When orthorhombic SbNbSe4 (Cmmm, orthorhombic) (cell parameters taken from SbNbS4) is calculated with PBE, the density of states within about 0.2 eV of the Fermi energy is 0.474 states/eV per atom. We ran WC on a nanosheet of MoReSe4 (+3% equibiaxial in-plane strain) and found that its density of states within about 0.2 eV of the Fermi energy is 0.551 states/eV per atom. When orthorhombic YReIr2Si2 (Cmmm, orthorhombic) is calculated with optB88-vdW (remark: doubtful), the density of states within about 0.2 eV of the Fermi energy is 0.767 states/eV per atom. When orthorhombic MoAl (Cmme, orthorhombic) is calculated with LDA, the density of states within about 0.2 eV of the Fermi energy is 0.656 states/eV per atom and the average Fermi velocity is 4.820 10⁵ m/s.